{"compound": "(-111)-oriented hydroxylated monoclinic HfO2 with 2.3 terminal OH per nm² and 2.3 bridging OH per nm²", "system": "recoil ejection of O from the surface, O sitting 1.75 Å below the top atom, 3-fold coordinated to substrate Hf, kicked straight out along the normal, lateral cell area 1.31 nm², 0 K", "method": "RPBE on r2SCAN geometries", "remark": "not checked against measurements", "energy cost of removing a neutral oxygen atom with all atomic positions fixed [eV]": 8.99}